{"formula": "bismuth arsenide", "sg": "No. 160", "case": "neutral bismuth antisite on the arsenic site (BiAs), 32-atom host supercell", "xc": "r²SCAN", "calculated energy gap between occupied and unoccupied states [eV]": 0.000}
{"formula": "Ga4Al2N3P3", "sg": "No. 156", "xc": "PBE+D3(BJ)", "calculated energy gap between occupied and unoccupied states [eV]": 0.000}
{"formula": "Ge3Si3N8", "sg": "R3", "case": "C substituting for N (next to 1 Ge and 2 Si), 6.25% C", "xc": "HSE06@PBE", "calculated energy gap between occupied and unoccupied states [eV]": 2.214, "total spin moment m_s of the cell [μ_B]": 1, "maximum site-projected spin moment [μ_B]": 0.225}
{"formula": "ordered Sn0.2Si0.8C", "sg": "No. 156", "case": "neutral carbon interstitial (C_i), 30-atom host supercell", "xc": "PBE+D3", "calculated energy gap between occupied and unoccupied states [eV]": 0.063}
{"formula": "MnZnO2", "sg": "No. 1", "case": "neutral zinc vacancy (VZn) (site 2 of 2), 32-atom host supercell", "xc": "GGA-PBE", "remark": "doubtful: the moment doesn't fit the electron count, so bands are partly filled on this k-mesh", "calculated energy gap between occupied and unoccupied states [eV]": 0.000, "calculated widest gap in the density of states around E_F [eV]": 0.208}
{"formula": "barium hexaboride", "sg": "No. 166", "case": "neutral boron vacancy (VB), +3% biaxial strain in the (111) plane, 28-atom supercell", "xc": "B3LYP", "calculated energy gap between occupied and unoccupied states [eV]": 0.000}
{"formula": "ordered Sn0.75Ge0.25O2", "sg": "No. 47", "case": "phosphorus at the oxygen position (PO) (site 1 of 4), sublattice concentration 1/16", "xc": "GGA-PBE", "calculated energy gap between occupied and unoccupied states [eV]": 0.000}
{"formula": "InGa5As2Sb4", "sg": "No. 1", "xc": "GGA-PBE", "calculated energy gap between occupied and unoccupied states [eV]": 0.000}
{"formula": "MnMoO4", "sg": "P2/c", "case": "neutral Li interstitial, 24-atom cell", "xc": "r²SCAN", "remark": "not the ground state", "calculated energy gap between occupied and unoccupied states [eV]": 0.000}
{"formula": "In5AlP2As4", "sg": "Pm", "case": "neutral In vacancy (site 4 of 5), 24-atom cell", "xc": "PBE+D3(BJ)", "calculated energy gap between occupied and unoccupied states [eV]": 0.000}
{"formula": "CaCdGeP2", "sg": "P63mc", "case": "Sr substituting for Ca, 1 in 8", "xc": "r2SCAN+D3(BJ)-ATM", "calculated energy gap between occupied and unoccupied states [eV]": 0.000}
{"formula": "ordered Ga0.5Al0.5As0.5Sb0.5", "sg": "No. 8", "case": "cadmium at the gallium position (CdGa) (next to 2 As and 2 Sb), sublattice concentration 1/8", "xc": "LDA", "calculated energy gap between occupied and unoccupied states [eV]": 0.000}
{"formula": "SnSi11", "sg": "No. 146", "case": "neutral tin vacancy (VSn), 48-atom host supercell", "xc": "GFN1-xTB (tight binding)", "calculated energy gap between occupied and unoccupied states [eV]": 0.000}
{"formula": "Al2CTe", "sg": "No. 160", "case": "neutral hydrogen at an interstitial site (H_i), 28-atom host supercell", "xc": "r²SCAN", "calculated energy gap between occupied and unoccupied states [eV]": 0.000}
{"formula": "ordered MoSe1.25Te0.75", "sg": "No. 156", "case": "arsenic at the selenium position (AsSe) (site 2 of 5), sublattice concentration 1/15", "xc": "PBE+D3(BJ)", "calculated energy gap between occupied and unoccupied states [eV]": 0.000}
{"formula": "GaAlPSb", "sg": "P3m1", "case": "Hg substituting for Al, 25% Hg", "xc": "GGA-PBEsol", "calculated energy gap between occupied and unoccupied states [eV]": 0.000}
{"formula": "SnPtS2Te2", "sg": "No. 8", "xc": "revTPSS", "calculated energy gap between occupied and unoccupied states [eV]": 0.000}
{"formula": "Ga2InP3", "sg": "No. 156", "case": "titanium at the gallium position (TiGa) (site 1 of 2), sublattice concentration 1/8", "xc": "LDA", "calculated energy gap between occupied and unoccupied states [eV]": 0.000}
{"formula": "Ge3Si11", "sg": "No. 160", "case": "aluminum at the silicon position (AlSi) (site 1 of 11), sublattice concentration 1/33", "xc": "GGA-PBEsol", "remark": "doubtful", "calculated energy gap between occupied and unoccupied states [eV]": 0.000}
{"formula": "SnSi2CGe2", "sg": "No. 156", "case": "gallium at the silicon position (GaSi) (next to 4 Ge), x_Ga = 12.5%", "xc": "GGA-PBEsol", "calculated energy gap between occupied and unoccupied states [eV]": 0.000}
{"formula": "Mg4HfTiO8", "sg": "C2/m", "case": "neutral H interstitial, 28-atom cell", "xc": "r2SCAN+D3(BJ)-ATM", "calculated energy gap between occupied and unoccupied states [eV]": 0.000}
{"formula": "BiSb5Te6", "sg": "P3m1", "xc": "PBE+D3(BJ)", "calculated energy gap between occupied and unoccupied states [eV]": 0.114}
{"formula": "NbAsP", "sg": "No. 12", "case": "tungsten at the niobium position (WNb), x_W = 25%", "xc": "r²SCAN", "calculated energy gap between occupied and unoccupied states [eV]": 0.000}
{"formula": "ordered Zr0.5Ti0.5S1.5Se0.5", "sg": "No. 156", "case": "antimony at the sulfur position (SbS) (site 3 of 3), sublattice concentration 1/12", "xc": "vdW-DF-cx", "calculated energy gap between occupied and unoccupied states [eV]": 0.000}
{"formula": "ordered Ge0.125Si0.875", "sg": "No. 160", "case": "neutral silicon vacancy (VSi) (site 3 of 7), 32-atom host supercell", "xc": "LDA", "calculated energy gap between occupied and unoccupied states [eV]": 0.000}
{"formula": "GaAl6Sb7", "sg": "No. 119", "case": "neutral aluminum interstitial (Al_i), 28-atom host supercell", "xc": "GGA-PBEsol", "calculated energy gap between occupied and unoccupied states [eV]": 0.000}
{"formula": "ordered Ge0.9Si0.1", "sg": "No. 8", "case": "neutral germanium vacancy (VGe) (site 6 of 9), 30-atom host supercell", "xc": "HSEsol", "remark": "doubtful: the moment doesn't fit the electron count, so bands are partly filled on this k-mesh", "calculated energy gap between occupied and unoccupied states [eV]": 0.000, "total spin moment m_s of the cell [μ_B]": 1, "maximum site-projected spin moment [μ_B]": 0.125}
{"formula": "Cd3S2Se", "sg": "No. 156", "case": "arsenic at the sulfur position (AsS) (site 2 of 2), sublattice concentration 1/8", "xc": "PBEsol0", "calculated energy gap between occupied and unoccupied states [eV]": 0.000}
{"formula": "ScTeCl", "case": "silicon at the scandium position (SiSc) in a sheet, with 25% silicon and +1% equibiaxial strain in the sheet plane", "xc": "GGA-PBE", "remark": "doubtful: the moment doesn't fit the electron count, so bands are partly filled on this k-mesh", "calculated energy gap between occupied and unoccupied states [eV]": 0.000}
{"formula": "KMo3S3", "sg": "P63/m", "xc": "GGA-PBEsol", "calculated energy gap between occupied and unoccupied states [eV]": 0.000}
{"formula": "Al3PAsSb", "sg": "P3m1", "case": "neutral Al-on-Sb antisite, 24-atom cell", "xc": "GGA-PBEsol", "calculated energy gap between occupied and unoccupied states [eV]": 0.000}
{"formula": "B1 lead selenide", "case": "neutral lead antisite on the selenium site (PbSe), 32-atom host supercell", "xc": "GGA-PBE", "calculated energy gap between occupied and unoccupied states [eV]": 0.000}